Simulation summary

| Crystal | Symmetry | Theory | Result |
|---|---|---|---|
| Ce2N2Se | P-3m1 | r²SCAN | mean Bader basin volume (Ce) 17.6 Å³; mean Bader basin volume (N) 14.6 Å³; mean Bader basin volume (Se) 29.2 Å³ |
| monoclinic NiRhCu | P21/m, #11 | r²SCAN | mean Bader basin volume (Ni) 10.8 Å³; mean Bader basin volume (Rh) 14.4 Å³; mean Bader basin volume (Cu) 11.2 Å³ |
| hexagonal Zr3IrCu2Al3 | P-62m, #189 | r²SCAN | quadrupole coupling size (Cu) 10.7 MHz; highest NQR line (Cu) 5.35 MHz; field gradient Vzz (Al) -1.26 ×10²¹ V/m²; field gradient's asymmetry (Al) 0.36; quadrupole coupling size (Al) 4.47 MHz; highest NQR line (Al) 1.31 MHz |
| Ca8AgN4 | I4/m | r²SCAN | states at the Fermi level 0.24 per eV per atom |
| Pd6SiSb2 | P-62m | r²SCAN | volume 16 Å³/atom |
| Nb2AuAl | I4/mmm | r²SCAN | mean Bader basin volume (Nb) 15.7 Å³; mean Bader basin volume (Au) 24.8 Å³; mean Bader basin volume (Al) 11.1 Å³ |
| LiMn2O2(PO4)2 | P1 | HSE | computed band gap 2.6 eV |
| trigonal RbPdScCl6 | P312, #149 | r2SCAN+rVV10 | formation energy -1.8 eV/atom |